4H-silicon carbide
functional: PBE
remark: doubtful: it includes the strain energy of another functional's geometry
ΔE relative to R3m: -0.80 meV/atom

6H-zinc sulphide, initialized in the P63mc phase
functional: r2SCAN
ΔE relative to R3m: -0.28 meV/atom

cubic STO
functional: PBE+U
ΔE relative to R3m: 0.00 meV/atom

SiSn (F4̄3m, no. 216)
functional: PET-MAD-S 1.6 (machine-learned potential)
ΔE relative to R3m: -4.11 meV/atom

zinc germanium nitride (P2₁/c, no. 14)
functional: PBE
ΔE relative to R3m: -112.8 meV/atom